Relaxed structures from a DFT study of these cases:
- tricarbonyl(trimethylenemethane)ruthenium adsorbed on a full inhibitor layer of aniline (bound by aniline + OH* → C6H6N* + H2O; 2.7 per nm²) on amorphous MoO3 with 4.1 OH per nm² (a model of molybdenum's native oxide)
- the reaction O-H* + Ru(tmm)(CO)3 → O-Ru(CO)3(tmm·H)* (Ru(tmm)(CO)3 = tricarbonyl(trimethylenemethane)ruthenium) at a full inhibitor layer of aniline (bound by aniline + OH* → C6H6N* + H2O; 2.7 per nm²) on amorphous MoO3 with 4.1 OH per nm² (a model of molybdenum's native oxide)
- the reaction Ru(tmm)(CO)3 → Ru(tmm)(CO)2* + CO (Ru(tmm)(CO)3 = tricarbonyl(trimethylenemethane)ruthenium) at a full inhibitor layer of aniline (bound by aniline + OH* → C6H6N* + H2O; 2.7 per nm²) on amorphous MoO3 with 4.1 OH per nm² (a model of molybdenum's native oxide)
- tricarbonyl(trimethylenemethane)ruthenium adsorbed on a full inhibitor layer of aniline (bound by aniline + OH* → C6H6N* + H2O; 2.7 per nm²), less one molecule per cell, on amorphous MoO3 with 4.1 OH per nm² (a model of molybdenum's native oxide)
- the reaction O-H* + Ru(tmm)(CO)3 → O-Ru(CO)3(tmm·H)* (Ru(tmm)(CO)3 = tricarbonyl(trimethylenemethane)ruthenium) at a full inhibitor layer of aniline (bound by aniline + OH* → C6H6N* + H2O; 2.7 per nm²), less one molecule per cell, on amorphous MoO3 with 4.1 OH per nm² (a model of molybdenum's native oxide)
- the reaction Ru(tmm)(CO)3 → Ru(tmm)(CO)2* + CO (Ru(tmm)(CO)3 = tricarbonyl(trimethylenemethane)ruthenium) at a full inhibitor layer of aniline (bound by aniline + OH* → C6H6N* + H2O; 2.7 per nm²), less one molecule per cell, on amorphous MoO3 with 4.1 OH per nm² (a model of molybdenum's native oxide)
- the reaction [C6H6N]* + Ru(tmm)(CO)3 → [C6H6N]Ru(tmm)(CO)2* + CO (Ru(tmm)(CO)3 = tricarbonyl(trimethylenemethane)ruthenium) at a full inhibitor layer of aniline (bound by aniline + OH* → C6H6N* + H2O; 2.7 per nm²), less one molecule per cell, on amorphous MoO3 with 4.1 OH per nm² (a model of molybdenum's native oxide)

They can include metastable forms and reference structures, such as a clean host or a free molecule. Learned potentials proposed many of the starting structures, and made any amorphous part.

A slab (C24H26Mo24N4O71), relaxed in r2SCAN+rVV10 with the first 43 atoms held:
149
Lattice="13 0 0 -6.5 11.2583 0 0 0 30" pbc="T T F"
O -2.151 4.494 6
O -0.95 9.185 7.229
O 8.567 1.091 7.396
Mo -2.117 4.834 7.626
O -1.539 6.527 7.747
O 6.435 5.624 7.984
O 9.152 5.327 8.115
O -0.499 4.087 8.322
O 10.257 3.019 8.43
O 5.813 8.746 8.506
O 2.169 2.164 8.592
O 3.189 4.625 8.637
Mo -1.074 8.255 8.609
O 0.763 7.199 8.722
Mo 8.963 1.84 8.828
O 2.924 8.847 8.979
O 7.749 3.328 9.081
Mo 7.602 5.463 9.164
O -2.623 8.65 9.317
O 4.824 2.537 9.488
Mo 2.947 3.269 9.6
O 0.022 9.267 9.84
O 9.829 0.616 9.915
O -0.38 1.605 9.937
O 7.693 7.056 9.885
Mo 1.635 8.255 9.87
Mo -0.291 3.282 9.985
O -5.095 9.765 10.029
O 7.378 1.193 10.089
Mo 6.277 8.704 10.109
O -2.503 11.09 10.23
Mo 6.331 2.698 10.397
O 1.331 3.843 10.587
O 6.424 4.612 10.554
O -1.199 6.78 10.633
O 5.244 7.024 10.683
O 5.21 9.742 10.908
Mo -3.538 9.984 10.949
O 9.081 5.018 10.977
O -1.529 3.874 11.064
O 2.178 7.141 11.236
O 3.85 4.557 11.278
O 2.118 9.838 11.312
O 2.981 2.052 11.433
Mo 9.034 0.247 11.621
O 9.091 2.439 11.682
Mo 4.9 5.77 11.9
O -2.712 8.586 11.981
O 6.001 2.472 12.064
Mo 9.671 4.032 12.276
Mo -1.512 7.22 12.255
O -4.12 10.887 12.34
O 7.121 8.281 12.421
O 10.307 0.182 12.701
O 0.136 7.755 12.757
O 7.553 0.526 12.869
O -2.135 5.717 12.94
Mo 2.716 1.677 13.112
O 0.813 1.903 13.11
O 6.124 5.151 13.099
O 3.917 6.686 13.088
Mo 1.983 7.194 13.248
O 4.558 0.772 13.352
O 11.103 3.057 13.475
O 8.587 4.344 13.607
Mo 6.203 1.161 13.891
O 3.257 3.078 13.869
O 1.509 5.825 14.119
Mo 7.148 8.346 14.155
Mo -0.58 2.205 14.303
O 2.246 8.478 14.314
O -1.879 7.895 14.426
O 6.482 2.796 14.639
O -4.415 9.147 14.776
O 5.727 9.179 14.789
Mo 6.747 4.703 14.927
O 7.313 6.67 14.872
O 2.438 0.682 14.951
O 11.914 0.668 14.984
O 6.308 0.124 15.249
H 9.694 0.371 15.445
O 0.076 3.165 15.541
O 5.313 4.985 15.734
H 8.779 6.491 15.787
H -1.411 10.625 15.785
Mo -2.312 8.164 16.064
O -2.23 10.128 16.096
N 3.254 10.848 16.097
O 10.167 2.969 16.196
O 7.937 4.527 16.239
O -3.355 6.44 16.263
Mo -4.159 10.921 16.409
Mo 5.104 10.365 16.474
H -0.634 4.52 16.564
O -5.91 10.681 16.629
H 8.335 1.683 16.753
Mo 9.914 4.455 17.02
O -0.956 7.805 16.972
C 2.205 10.839 17.015
H -4.833 8.402 17.067
H 1.377 5.119 17.215
C 8.071 0.796 17.315
N -1.218 4.868 17.335
N -3.972 8.879 17.322
H 2.317 8.736 17.442
O 5.04 8.992 17.449
H 10.949 1.301 17.639
O 2.814 0.624 17.7
C 1.852 9.678 17.707
N 11.497 0.479 17.891
C 0.957 5.456 18.156
C 7.146 0.86 18.343
C -0.435 5.404 18.343
H 6.683 1.808 18.587
O 9.402 4.217 18.612
C -3.749 8.638 18.709
C 0.901 9.747 18.712
H 7.674 7.177 18.842
H -2.137 10.041 18.873
C 12.314 0.715 18.977
H 2.845 5.958 19.016
H -1.193 2.805 19.066
C 0.319 10.968 19.05
C 1.773 5.925 19.17
H 0.614 8.841 19.233
H 6.485 9.934 19.182
C 8.464 7.697 19.377
C -2.736 9.306 19.394
C -0.603 2.012 19.511
C -0.992 5.857 19.546
C 6.562 10.942 19.567
H -2.067 5.849 19.683
H -0.395 11.025 19.863
C 1.222 6.35 20.377
C 0.237 2.277 20.577
C -0.158 6.315 20.554
C -5.614 11.217 20.645
C 8.69 7.432 20.721
C -2.512 9.026 20.732
H 0.307 3.29 20.957
C 0.99 1.253 21.146
H -5.04 10.412 21.088
H 1.864 6.722 21.166
H 8.074 6.7 21.229
H -1.72 9.546 21.259
C -3.296 8.093 21.404
H -0.595 6.66 21.484
H 1.653 1.463 21.977
H -3.121 7.885 22.452

A slab (C31H32Mo24N4O74Ru), relaxed in r2SCAN+rVV10 with the first 43 atoms held:
166
Lattice="13 0 0 -6.5 11.2583 0 0 0 30" pbc="T T F"
O -2.151 4.494 6
O -0.95 9.185 7.229
O 8.567 1.091 7.396
Mo -2.117 4.834 7.626
O -1.539 6.527 7.747
O 6.435 5.624 7.984
O 9.152 5.327 8.115
O -0.499 4.087 8.322
O 10.257 3.019 8.43
O 5.813 8.746 8.506
O 2.169 2.164 8.592
O 3.189 4.625 8.637
Mo -1.074 8.255 8.609
O 0.763 7.199 8.722
Mo 8.963 1.84 8.828
O 2.924 8.847 8.979
O 7.749 3.328 9.081
Mo 7.602 5.463 9.164
O -2.623 8.65 9.317
O 4.824 2.537 9.488
Mo 2.947 3.269 9.6
O 0.022 9.267 9.84
O 9.829 0.616 9.915
O -0.38 1.605 9.937
O 7.693 7.056 9.885
Mo 1.635 8.255 9.87
Mo -0.291 3.282 9.985
O -5.095 9.765 10.029
O 7.378 1.193 10.089
Mo 6.277 8.704 10.109
O -2.503 11.09 10.23
Mo 6.331 2.698 10.397
O 1.331 3.843 10.587
O 6.424 4.612 10.554
O -1.199 6.78 10.633
O 5.244 7.024 10.683
O 5.21 9.742 10.908
Mo -3.538 9.984 10.949
O 9.081 5.018 10.977
O -1.529 3.874 11.064
O 2.178 7.141 11.236
O 3.85 4.557 11.278
O 2.118 9.838 11.312
O 2.971 2.052 11.434
Mo 9.038 0.247 11.62
O 9.098 2.439 11.682
Mo 4.898 5.771 11.899
O -2.71 8.587 11.985
O 6.006 2.478 12.065
Mo 9.671 4.034 12.278
Mo -1.512 7.218 12.256
O -4.121 10.885 12.341
O 7.129 8.282 12.415
O 10.313 0.18 12.699
O 0.135 7.752 12.756
O 7.56 0.532 12.869
O -2.138 5.714 12.938
Mo 2.721 1.675 13.115
O 0.817 1.887 13.148
O 6.129 5.152 13.09
O 3.918 6.685 13.089
Mo 1.98 7.181 13.246
O 4.567 0.769 13.327
O 11.099 3.055 13.491
O 8.585 4.34 13.609
Mo 6.203 1.161 13.884
O 3.268 3.077 13.866
O 1.504 5.801 14.097
Mo 7.164 8.344 14.149
Mo -0.591 2.196 14.324
O 2.234 8.453 14.329
O -1.869 7.878 14.439
O 6.47 2.796 14.64
O -4.397 9.14 14.771
O 5.754 9.185 14.793
Mo 6.732 4.704 14.921
O 7.317 6.665 14.867
O 2.498 0.676 14.955
O 11.888 0.668 15.011
O 6.303 0.116 15.236
H 9.67 0.25 15.464
O 0.052 3.155 15.571
O 5.291 4.995 15.713
H 8.769 6.476 15.786
H -1.39 10.592 15.79
Mo -2.315 8.134 16.076
O -2.204 10.099 16.122
N 3.283 10.734 16.116
O 10.086 2.926 16.262
O 7.902 4.527 16.251
O -3.368 6.419 16.267
Mo -4.118 10.931 16.421
Mo 5.154 10.346 16.496
H -0.668 4.447 16.642
O -5.879 10.75 16.634
H 8.214 1.459 16.802
Mo 9.864 4.435 17.05
O -0.978 7.736 16.995
H -4.847 8.418 17.044
C 2.243 10.642 17.035
N -3.982 8.878 17.317
C 8.019 0.544 17.351
N -1.264 4.812 17.395
H 1.345 4.835 17.427
H 2.531 8.553 17.449
O 5.186 8.977 17.477
O 2.875 0.635 17.705
H 10.809 1.21 17.72
C 1.994 9.452 17.726
N 11.445 0.445 17.942
C 0.902 5.232 18.335
C 7.098 0.523 18.384
C -0.498 5.309 18.436
H 6.56 1.425 18.642
O 9.344 4.243 18.645
O 5.683 3.855 18.711
C -3.797 8.622 18.707
C 6.175 4.864 18.791
H 7.57 7.216 18.794
C 1.066 9.441 18.752
H -2.141 9.968 18.923
C 12.205 0.699 19.049
H 6.685 10.048 19.084
C 0.388 10.609 19.099
H -1.51 2.74 19.24
H 2.775 5.571 19.302
C 8.367 7.704 19.347
H 0.866 8.518 19.281
C 1.698 5.642 19.39
C -2.778 9.249 19.422
C 6.619 11.024 19.541
C -1.079 5.843 19.594
C -0.917 1.964 19.708
H -2.156 5.941 19.667
H -0.3 10.609 19.935
C 0.954 0.087 20.608
O 8.197 2.296 20.572
C 1.12 6.149 20.552
C -0.265 6.255 20.639
C 8.553 7.416 20.692
C -0.044 2.287 20.756
C -2.596 8.948 20.762
C 9.272 2.105 20.932
H -4.835 10.607 20.958
H 0.039 3.32 21.072
C 0.902 1.334 21.196
H 7.896 6.702 21.174
H -1.801 9.436 21.315
H 1.746 6.485 21.37
C -3.427 8.035 21.406
H -0.723 6.678 21.525
Ru 10.86 1.863 21.918
O 4.288 10.086 21.893
C 4.353 11.233 21.859
H 1.59 1.594 21.991
H -1.241 4.534 22.525
H -3.283 7.811 22.456
H 9.924 4.498 22.588
C -2.141 3.97 22.737
H 8.769 2.568 23.617
H 0.065 2.701 23.609
C 10.915 2.922 23.702
C 9.736 2.098 23.751
C -0.871 2.187 23.789
H 9.744 1.221 24.388
H 12.173 1.317 24.432

A slab (C30H32Mo24N4O73Ru), relaxed in r2SCAN+rVV10 with the first 43 atoms held:
164
Lattice="13 0 0 -6.5 11.2583 0 0 0 30" pbc="T T F"
O -2.151 4.494 6
O -0.95 9.185 7.229
O 8.567 1.091 7.396
Mo -2.117 4.834 7.626
O -1.539 6.527 7.747
O 6.435 5.624 7.984
O 9.152 5.327 8.115
O -0.499 4.087 8.322
O 10.257 3.019 8.43
O 5.813 8.746 8.506
O 2.169 2.164 8.592
O 3.189 4.625 8.637
Mo -1.074 8.255 8.609
O 0.763 7.199 8.722
Mo 8.963 1.84 8.828
O 2.924 8.847 8.979
O 7.749 3.328 9.081
Mo 7.602 5.463 9.164
O -2.623 8.65 9.317
O 4.824 2.537 9.488
Mo 2.947 3.269 9.6
O 0.022 9.267 9.84
O 9.829 0.616 9.915
O -0.38 1.605 9.937
O 7.693 7.056 9.885
Mo 1.635 8.255 9.87
Mo -0.291 3.282 9.985
O -5.095 9.765 10.029
O 7.378 1.193 10.089
Mo 6.277 8.704 10.109
O -2.503 11.09 10.23
Mo 6.331 2.698 10.397
O 1.331 3.843 10.587
O 6.424 4.612 10.554
O -1.199 6.78 10.633
O 5.244 7.024 10.683
O 5.21 9.742 10.908
Mo -3.538 9.984 10.949
O 9.081 5.018 10.977
O -1.529 3.874 11.064
O 2.178 7.141 11.236
O 3.85 4.557 11.278
O 2.118 9.838 11.312
O 2.977 2.052 11.427
Mo 9.03 0.248 11.619
O 9.087 2.441 11.679
Mo 4.903 5.767 11.903
O -2.716 8.583 11.975
O 5.994 2.473 12.064
Mo 9.672 4.032 12.274
Mo -1.511 7.221 12.255
O -4.122 10.883 12.342
O 7.09 8.279 12.443
O 10.298 0.191 12.706
O 7.539 0.524 12.849
O 0.136 7.756 12.757
O -2.132 5.718 12.943
Mo 2.694 1.678 13.102
O 0.784 1.874 13.066
O 6.112 5.14 13.115
O 3.918 6.688 13.086
Mo 1.988 7.206 13.248
O 4.53 0.797 13.364
O 11.094 3.049 13.476
O 8.587 4.346 13.604
Mo 6.193 1.158 13.878
O 3.197 3.089 13.866
O 1.513 5.846 14.135
Mo 7.117 8.342 14.176
Mo -0.581 2.186 14.284
O 2.256 8.499 14.3
O -1.891 7.92 14.41
O 6.502 2.777 14.644
O -4.447 9.151 14.791
O 5.701 9.172 14.822
O 2.381 0.691 14.949
Mo 6.771 4.692 14.94
O 7.301 6.663 14.891
O 11.918 0.661 14.995
O 6.292 0.088 15.21
H 9.736 0.435 15.442
O 0.118 3.151 15.495
O 5.343 4.946 15.77
H 8.774 6.511 15.796
H -1.442 10.653 15.758
Mo -2.323 8.2 16.047
O -2.268 10.164 16.067
N 3.25 10.932 16.119
O 10.218 2.981 16.216
O 7.981 4.515 16.234
O -3.352 6.47 16.258
H -0.597 4.513 16.431
Mo -4.19 10.942 16.414
H 8.282 1.794 16.512
Mo 5.083 10.383 16.506
O -5.939 10.69 16.664
H 1.44 5.143 16.886
O -0.95 7.89 16.948
Mo 9.987 4.495 16.997
C 2.172 10.993 16.992
C 7.998 0.957 17.138
H -4.835 8.416 17.093
N -1.134 4.907 17.215
N -3.975 8.902 17.331
O 4.973 9.006 17.468
H 2.303 8.945 17.641
O 2.8 0.658 17.691
H 10.886 1.295 17.744
C 1.093 5.532 17.837
C 1.804 9.897 17.778
N 11.465 0.486 17.961
C 7.003 1.095 18.087
C -0.28 5.487 18.137
H 6.512 2.052 18.215
H 3.038 6.107 18.504
O 9.54 4.318 18.616
C 1.982 6.075 18.746
C -3.707 8.647 18.707
C 0.79 10.041 18.71
H -2.123 10.082 18.837
C 6.654 0.011 18.882
H 7.755 7.148 18.874
C 12.277 0.695 19.042
H 6.564 9.959 19.116
H -1.217 2.806 19.173
H 0.494 9.183 19.303
C -0.745 6.01 19.35
C 8.551 7.678 19.387
C -2.686 9.326 19.369
C 6.613 10.952 19.539
H 5.892 0.133 19.642
H -1.806 6.003 19.573
C -0.699 1.987 19.659
C 1.523 6.586 19.959
C 0.161 6.55 20.25
O 8.486 2.129 20.495
C -5.484 11.225 20.565
C 0.247 2.258 20.66
H 2.219 7.024 20.664
C -4.164 7.393 20.716
C -2.402 9.027 20.691
C 9.563 2.075 20.89
H 0.447 3.289 20.925
H -4.842 10.43 20.924
C 1.112 1.232 21.104
H 8.254 6.64 21.233
H -0.203 6.965 21.182
H -1.603 9.559 21.197
C -3.138 8.062 21.374
H 1.849 1.451 21.867
Ru 11.168 2.071 21.881
H -0.957 4.809 21.997
H 10.211 4.766 22.104
C 11.206 0.205 22.157
C -1.845 4.283 22.325
H -2.915 7.834 22.409
O 4.681 10.341 22.405
H 0.399 3.195 23.362
H 9.102 3.037 23.478
C -1.755 3.419 23.456
C -0.532 2.717 23.643
C 10.077 2.606 23.672
H 10.106 1.852 24.45
H -0.47 1.972 24.427

A slab (C25H27Mo24N3O75Ru), relaxed in r2SCAN+rVV10 with the first 43 atoms held:
155
Lattice="13 0 0 -6.5 11.2583 0 0 0 30" pbc="T T F"
O -2.151 4.494 6
O -0.95 9.185 7.229
O 8.567 1.091 7.396
Mo -2.117 4.834 7.626
O -1.539 6.527 7.747
O 6.435 5.624 7.984
O 9.152 5.327 8.115
O -0.499 4.087 8.322
O 10.257 3.019 8.43
O 5.813 8.746 8.506
O 2.169 2.164 8.592
O 3.189 4.625 8.637
Mo -1.074 8.255 8.609
O 0.763 7.199 8.722
Mo 8.963 1.84 8.828
O 2.924 8.847 8.979
O 7.749 3.328 9.081
Mo 7.602 5.463 9.164
O -2.623 8.65 9.317
O 4.824 2.537 9.488
Mo 2.947 3.269 9.6
O 0.022 9.267 9.84
O 9.829 0.616 9.915
O -0.38 1.605 9.937
O 7.693 7.056 9.885
Mo 1.635 8.255 9.87
Mo -0.291 3.282 9.985
O -5.095 9.765 10.029
O 7.378 1.193 10.089
Mo 6.277 8.704 10.109
O -2.503 11.09 10.23
Mo 6.331 2.698 10.397
O 1.331 3.843 10.587
O 6.424 4.612 10.554
O -1.199 6.78 10.633
O 5.244 7.024 10.683
O 5.21 9.742 10.908
Mo -3.538 9.984 10.949
O 9.081 5.018 10.977
O -1.529 3.874 11.064
O 2.178 7.141 11.236
O 3.85 4.557 11.278
O 2.118 9.838 11.312
O 2.975 2.061 11.457
Mo 9.051 0.243 11.628
O 9.105 2.436 11.694
Mo 4.89 5.777 11.894
O -2.708 8.588 11.988
O 5.997 2.464 12.062
Mo 9.67 4.037 12.281
Mo -1.512 7.215 12.256
O -4.119 10.895 12.339
O 7.117 8.3 12.436
O 10.325 0.167 12.705
O 0.134 7.759 12.759
O 7.566 0.526 12.865
O -2.128 5.7 12.925
O 6.151 5.154 13.049
Mo 2.741 1.671 13.135
O 3.921 6.683 13.094
O 0.858 1.98 13.226
Mo 1.972 7.172 13.247
O 4.583 0.727 13.357
O 11.096 3.054 13.515
O 8.585 4.35 13.612
Mo 6.22 1.153 13.892
O 3.358 3.036 13.901
O 1.501 5.769 14.058
Mo 7.158 8.365 14.171
Mo -0.567 2.29 14.391
O -1.876 7.801 14.437
O 2.236 8.416 14.361
O 6.471 2.804 14.618
O -4.356 9.077 14.779
O 5.787 9.276 14.812
Mo 6.689 4.716 14.878
O 7.239 6.676 14.866
O 2.465 0.632 14.963
O 11.967 0.756 15.109
O 6.361 0.141 15.267
O -0.027 3.313 15.634
O 5.216 4.977 15.616
H -1.323 10.564 15.754
H 9.766 0.595 15.863
H 8.678 6.524 15.886
O -2.156 10.068 16.023
Mo -2.331 8.102 16.062
O 7.826 4.55 16.244
O 10.032 2.941 16.331
O -3.449 6.449 16.345
N 3.353 10.942 16.315
Mo -4.039 10.891 16.427
Mo 5.212 10.41 16.552
O -5.779 10.605 16.705
O -1.003 7.647 16.96
Mo 9.701 4.42 17.127
H -0.748 4.488 17.064
O 2.85 6.141 17.082
C 2.266 10.659 17.135
H 8.139 1.461 17.242
H 2.619 8.546 17.163
O -3.726 8.981 17.355
O 5.03 8.976 17.414
C 7.95 0.45 17.589
O 2.941 0.683 17.647
H -4.52 8.485 17.597
C 2.019 9.35 17.561
H 4.747 3.042 17.683
N -1.482 4.839 17.687
H 11.125 1.269 17.927
C 3.623 5.893 17.885
N 11.715 0.45 18.049
H 6.515 3.404 18.078
O 7.242 7.055 18.17
C 5.476 3.437 18.381
C 6.929 0.186 18.488
H 0.994 4.7 18.535
C 0.997 9.101 18.456
C 6.343 6.443 18.556
O 9.037 4.164 18.662
H 6.304 0.997 18.841
C -0.997 5.455 18.829
H 0.804 8.086 18.777
C 0.199 10.145 18.923
C 12.581 0.588 19.115
H 6.713 9.786 19.141
C 0.35 5.284 19.182
Ru 4.904 5.425 19.24
H -0.892 2.669 19.402
H 3.036 3.236 19.436
H -2.866 6.379 19.384
H -0.61 9.938 19.615
C -6.17 10.761 19.597
C -1.832 6.213 19.662
C -0.298 1.832 19.757
C 5.169 3.43 19.777
C 3.793 3.655 20.09
H 7.16 4.075 20.345
C 0.835 5.834 20.357
C 4.358 6.735 20.525
C 6.11 4.115 20.608
H 1.873 5.679 20.62
C -5.304 10.935 20.664
C 0.569 1.991 20.822
C -1.329 6.77 20.827
H -4.728 10.089 21.022
H 3.511 3.772 21.13
C 0.002 6.582 21.184
C 1.332 0.918 21.276
H 0.651 2.963 21.296
O 4.028 7.5 21.31
H -1.982 7.361 21.458
H 5.875 4.249 21.656
H 2.019 1.047 22.103
H 0.394 7.025 22.092

A slab (C18H21Mo24N3O72), relaxed in r2SCAN+rVV10 with the first 43 atoms held:
138
Lattice="13 0 0 -6.5 11.2583 0 0 0 30" pbc="T T F"
O -2.151 4.494 6
O -0.95 9.185 7.229
O 8.567 1.091 7.396
Mo -2.117 4.834 7.626
O -1.539 6.527 7.747
O 6.435 5.624 7.984
O 9.152 5.327 8.115
O -0.499 4.087 8.322
O 10.257 3.019 8.43
O 5.813 8.746 8.506
O 2.169 2.164 8.592
O 3.189 4.625 8.637
Mo -1.074 8.255 8.609
O 0.763 7.199 8.722
Mo 8.963 1.84 8.828
O 2.924 8.847 8.979
O 7.749 3.328 9.081
Mo 7.602 5.463 9.164
O -2.623 8.65 9.317
O 4.824 2.537 9.488
Mo 2.947 3.269 9.6
O 0.022 9.267 9.84
O 9.829 0.616 9.915
O -0.38 1.605 9.937
O 7.693 7.056 9.885
Mo 1.635 8.255 9.87
Mo -0.291 3.282 9.985
O -5.095 9.765 10.029
O 7.378 1.193 10.089
Mo 6.277 8.704 10.109
O -2.503 11.09 10.23
Mo 6.331 2.698 10.397
O 1.331 3.843 10.587
O 6.424 4.612 10.554
O -1.199 6.78 10.633
O 5.244 7.024 10.683
O 5.21 9.742 10.908
Mo -3.538 9.984 10.949
O 9.081 5.018 10.977
O -1.529 3.874 11.064
O 2.178 7.141 11.236
O 3.85 4.557 11.278
O 2.118 9.838 11.312
O 2.937 2.038 11.431
Mo 9.056 0.243 11.628
O 9.108 2.437 11.688
Mo 4.901 5.767 11.892
O -2.701 8.584 11.994
O 6.025 2.5 12.07
Mo 9.669 4.036 12.281
Mo -1.517 7.209 12.257
O -4.111 10.878 12.345
O 7.144 8.288 12.416
O 10.342 0.164 12.691
O 0.138 7.723 12.775
O 7.579 0.539 12.862
O -2.135 5.702 12.935
Mo 2.719 1.697 13.13
O 6.138 5.157 13.081
O 3.9 6.653 13.091
O 0.8 1.845 13.247
Mo 1.933 7.017 13.231
O 4.598 0.806 13.307
O 11.11 3.031 13.492
O 8.588 4.353 13.612
O 3.258 3.132 13.816
O 1.44 5.519 13.829
Mo 6.228 1.183 13.879
Mo 7.174 8.382 14.148
Mo -0.63 2.176 14.391
O -1.872 7.823 14.47
O 2.148 8.089 14.531
O 6.471 2.823 14.643
O -4.338 9.076 14.76
O 5.796 9.322 14.755
O 2.605 0.744 14.934
Mo 6.691 4.721 14.918
O 7.216 6.71 14.873
O 6.345 0.146 15.236
O 11.781 0.686 15.161
O -0.016 3.178 15.615
O 5.238 4.992 15.693
H -1.302 10.621 15.75
H 8.589 6.627 15.918
O -2.164 10.154 16.009
Mo -2.407 8.217 16.051
H 3.171 8.924 16.14
O 10.143 3.122 16.197
O 7.861 4.593 16.253
O -3.543 6.591 16.395
H 9.276 1.223 16.535
N 3.367 9.878 16.451
Mo 5.262 10.315 16.546
Mo -3.977 11.084 16.462
H -0.708 4.618 16.697
O -5.711 10.948 16.655
O -1.117 7.816 17.032
C 2.24 10.456 17.017
C 8.599 0.589 17.089
Mo 9.8 4.562 17.054
O -3.818 9.159 17.345
H 11.21 1.344 17.391
N -1.332 4.973 17.428
O 5.821 8.986 17.431
H 1.349 8.557 17.529
H -4.683 8.763 17.518
H 1.277 5.133 17.556
C 1.261 9.636 17.601
O 3.048 0.871 17.669
C 7.549 1.15 17.798
H 7.45 2.229 17.841
N 11.457 0.466 17.852
C 0.222 10.209 18.314
C 6.612 0.336 18.425
C 0.776 5.548 18.425
C -0.627 5.532 18.478
O 9.285 4.256 18.635
H -0.507 9.565 18.791
H 5.784 0.774 18.969
H -1.515 2.803 19.021
C 11.746 0.671 19.188
H 2.586 6.084 19.424
C 1.504 6.08 19.474
H -2.363 6.075 19.634
C -1.281 6.068 19.596
C 11.741 1.985 19.684
H 5.563 9.853 19.665
C 5.568 10.867 20.044
C -0.538 6.599 20.638
C 0.852 6.614 20.584
C -0.925 2.232 21.003
H -0.92 3.253 21.366
H 1.425 7.045 21.396
C 5.895 11.128 21.362
H -1.051 7.021 21.495
C -0.594 1.177 21.847
H 6.151 10.306 22.019
H -0.33 1.369 22.879
